With DFT-PBEsol, we obtain for Ag5Pb2O6 (P-31m) (+2.25% shear strain between [0001] and [11-20]) a DOS near E_F (about ±0.4 eV) of 0.110 states/eV per atom, an energy relative to the unstrained structure of 0.199 meV per atom and a τ of 0.188 GPa.
With DFT-PBEsol, we obtain for tetragonal La₄Ni₃O₁₀ ((001) in-plane biaxial strain of +1.6%, no out-of-plane cell relaxation) a DOS near E_F (about ±0.4 eV) of 0.251 states/eV per atom, an energy relative to the unstrained structure of 6.859 meV per atom and an average in-plane stress (tensile positive) of 6.169 GPa.
With DFT-PBE, we obtain for Si8C7Ge (Pm) (+1.2% uniaxial strain along [001]) a DOS near E_F (about ±0.4 eV) of 0.078 states/eV per atom, an energy relative to the unstrained structure of 1.694 meV per atom and a tension-positive uniaxial stress of 4.366 GPa.
Calculations on trigonal lead germanide PbGe₁₁ (P3m1) with DFT-PBEsol yield a DOS near E_F (about ±0.4 eV) of 0.129 states/eV per atom, a Hill shear modulus of 35.34 GPa, a VRH Young's modulus of 88.95 GPa, an elastic constant C11 of 110.7 GPa, an elastic constant C12 of 40.43 GPa and an elastic constant C13 of 29.84 GPa.
With rSCAN, we obtain for trigonal tantalum tungsten selenide TaWSe₄ (P3̄m1) a DOS near E_F (about ±0.4 eV) of 0.328 states/eV per atom.
Calculations on MnFe5Se6 (P-3m1) (-1.2% biaxial strain in the (0001) plane) with DFT (LDA) yield a DOS near E_F (about ±0.4 eV) of 1.022 states/eV per atom, a spin polarization near the Fermi level of -2.58 %, a maximum atom-resolved spin moment of 2.340 μB and an average in-plane stress (tensile positive) of -3.105 GPa.
With DFT (LDA), we obtain for NbWMo2Se8 (P-6m2) (+1.5% uniaxial strain along [1-100], other dimensions held) a DOS near E_F (about ±0.4 eV) of 0.228 states/eV per atom.
With AM05, we obtain for orthorhombic tungsten titanium sulfide WTiS₄ (Imma) (remark: doubtful: the average over energy may be far from the value at the Fermi level itself, and can even change the other way) a DOS near E_F (about ±0.4 eV) of 0.500 states/eV per atom.
Calculations on Mn3NiCu2Al6 (P2/m) (at 4.5 GPa) with DFT-PBE yield a DOS near E_F (about ±0.4 eV) of 0.457 states/eV per atom, a spin polarization near the Fermi level of -20.46 % and a maximum atom-resolved spin moment of 2.062 μB.
With r²SCAN+rVV10, we obtain for tetragonal intermetallic Mn₂FeNi₉ (P4/mmm) a DOS near E_F (about ±0.4 eV) of 0.546 states/eV per atom, a spin polarization near the Fermi level of -40.50 % and a maximum atom-resolved spin moment of 3.652 μB.
With DFT-r2SCAN, we obtain for monoclinic HfZrSi₃Ge (Cm) a DOS near E_F (about ±0.4 eV) of 0.282 states/eV per atom.
With DFT (LDA), we obtain for C14 HfFe2 (P63/mmc) (on the lattice of TiFe2) a DOS near E_F (about ±0.4 eV) of 1.331 states/eV per atom, a spin polarization near the Fermi level of -10.40 % and a maximum atom-resolved spin moment of 0.730 μB.
With DFT-PBE, we obtain for ReCoP (Pnma) (+1.12% shear strain between [010] and [100]) a DOS near E_F (about ±0.4 eV) of 0.814 states/eV per atom, an energy relative to the unstrained structure of 0.430 meV per atom and a τ of 1.060 GPa.
With DFT-PBE, we obtain for MgIr6Ga6 (P6/mmm) a DOS near E_F (about ±0.4 eV) of 0.624 states/eV per atom.
With DFT-PBEsol, we obtain for hexagonal lanthanum nickel zinc germanide La₂Ni₄Zn₃Ge₃ (P6/mmm) (+2.4% equibiaxial strain in (0001)) a DOS near E_F (about ±0.4 eV) of 0.584 states/eV per atom, an energy relative to the unstrained structure of 8.297 meV per atom and an average in-plane stress (tensile positive) of 3.439 GPa.
With DFT-PBEsol, we obtain for hexagonal sodium osmium sulfide Na₂OsS₄ (P6̄2m) a DOS near E_F (about ±0.4 eV) of 0.669 states/eV per atom.
Calculations on orthorhombic hafnium nickel silicide HfNiSi₂ (Pmm2) with DFT-PBE yield a DOS near E_F (about ±0.4 eV) of 0.402 states/eV per atom.
Calculations on monoclinic hafnium titanium molybdenum nitride Hf₂Ti₃Mo₃N₈ (Pm) (under 15 GPa) with DFT-PBE yield a DOS near E_F (about ±0.4 eV) of 0.374 states/eV per atom.
Calculations on orthorhombic CuGe₂N₃ (Cmc2₁) (-2.4% equibiaxial strain in (001)) with DFT-PBEsol yield a DOS near E_F (about ±0.4 eV) of 0.035 states/eV per atom.
Calculations on LaPdFeGe2 (F222) with DFT-r2SCAN yield a DOS near E_F (about ±0.4 eV) of 0.568 states/eV per atom and a maximum atom-resolved spin moment of 2.779 μB.
Calculations on orthorhombic palladium arsenide Pd₂As (Cmc2₁) (+0.75% equibiaxial strain in (001)) with DFT-r2SCAN yield a DOS near E_F (about ±0.4 eV) of 0.358 states/eV per atom, an energy relative to the unstrained structure of 0.670 meV per atom and an average in-plane stress (tensile positive) of 1.002 GPa.
Calculations on trigonal hafnium zirconium tantalum nitride Hf₂Zr₃TaN₆ (P3m1) (-3% equibiaxial strain in (0001)) with AM05 yield a DOS near E_F (about ±0.4 eV) of 0.300 states/eV per atom, an energy relative to the unstrained structure of 40.44 meV per atom and an average in-plane stress (tensile positive) of -19.92 GPa.
With DFT-PBE, we obtain for tetragonal tantalum niobium nitride Ta₃Nb₄N₇ (I4/mmm) a DOS near E_F (about ±0.4 eV) of 0.459 states/eV per atom.
With DFT-PBEsol, we obtain for Ti3Mo5N8 (Pmm2) (+3% uniaxial strain along [001], other dimensions held) a DOS near E_F (about ±0.4 eV) of 0.345 states/eV per atom.